DFT results

crystal	symmetry	case	functional	remark	substitution energy [eV]
MgRh2BiO6	R3	N substituting for O (3-fold site), 1 in 24	DFT-HSE06	doubtful: the cells may differ in a second way, such as a distortion that only some of them made, so their differences needn't come from the stated change	2.99
MgIn2Ga2	P4/mbm	Tl substituting for In, 1 in 12	DFT-HSE06	doubtful: it includes the strain energy of another functional's geometry	0.19
orthorhombic YSc2In3N6	Pmm2	Cd(In) center (site 1 of 3), site fraction 1/6	DFT-PBEsol	-	1.60
D03 Fe3Ge	-	Ga(Fe) center (next to 8 Fe), site fraction 1/24	DFT-PBEsol	-	0.39
double perovskite Ba2InTaO6	-	Sr(Ba) center, site fraction 1/8	WC	doubtful: it includes the strain energy of another functional's geometry	0.29
hexagonal PtAg3	P-6m2	Pd(Pt) center, site fraction 1/9	DFT-r2SCAN	-	0.01
orthorhombic ZnCrAlS4	Imma	Ga(Al) center, site fraction 1/4	DFT-r2SCAN	-	1.52
tetragonal PdTeI	P42/mmc	Se(Te) center, site fraction 1/8	DFT-r2SCAN	-	0.12
monoclinic wolframite ScNbO4	-	Na(Nb) center, site fraction 1/4	MACE-MPA-0 (machine-learned potential)	-	11.60
orthorhombic CuHg2InS4	Pmn21	Ni(Cu) center, site fraction 1/4	DFT-PBEsol	-	0.58
orthorhombic Ga2AlAs3	C2221	Zn(Ga) center (site 1 of 2), site fraction 1/8	PET-MAD-S 1.6 (machine-learned potential)	-	0.53
hexagonal Ba4Nb2O9	P63/m	Ta(Nb) center, site fraction 1/4	SCAN	doubtful: it includes the strain energy of another functional's geometry	-1.09
β-Ti3Au	-	W(Au) center, site fraction 1/8	r2SCAN+SOC	doubtful: it includes the strain energy of another functional's geometry	2.09
trigonal Rh2Pd	P-3m1	Zn(Pd) center, site fraction 1/9	DFT-HSE06	-	-1.54
MoIr3	P63/mmc	Au substituting for Ir, 1 in 18	DFT-PBEsol	-	1.70
TiTaNbMo6	Fmm2	Hf substituting for Nb, 1 in 4	DFT-PBEsol	-	0.46